DFT results

The (30-1) surface of Mg<sub>2</sub>Si<sub>2</sub>As<sub>3</sub>P (C2) was studied in r2SCAN, where its ionization potential equals 5.4 eV.
The (11-23) surface of Ba<sub>3</sub>Bi<sub>2</sub>O<sub>8</sub> (R-3m) was studied in r2SCAN, where its ionization potential equals 5.9 eV.